Calculated properties

r²SCAN+U gives Y3VO6 (Cmc21) a conduction-band effective mass of 24.00 mₑ.
DFT-r2SCAN gives AgCa2IrO6 (P1, #1) a conduction-band effective mass of 2.90 mₑ.